Simulation summary

Formula  Case  Functional  Remark  Result
hydrogen-passivated Ge(100)-2×1 surface with one hydrogen atom on each dimer atom  etch step (*Ge)2(*GeH)GeH + HF(g) → (*Ge)2GeHF + *GeH2 (HF breaking the Ge-Ge dimer bond), 1.28 nm² cell  rev-vdW-DF2//r²SCAN+rVV10  not checked against measurements  adsorption energy before reaction (negative if bound) -0.15 eV; reaction energy (from the separated reactants to the product) -0.27 eV
SiCl3CH2CHCH2* → SiCl2CH2CHCH2* + Cl* on Ni/Si-terminated NiSi(111)  -  harmonic transition-state theory on optB88-vdW//rev-vdW-DF2  the same calculation in rev-vdW-DF2 missed its lab check on barriers  log10 of the forward rate constant in s⁻¹ (200 °C) 3.5; log10 of the forward rate constant in s⁻¹ (300 °C) 5.0; log10 of the forward rate constant in s⁻¹ (400 °C) 6.1; log10 of the backward rate constant in s⁻¹ (300 °C, per site at unit coverages) -4.7; log10 of the reaction probability per collision from the gas (300 °C) 0.0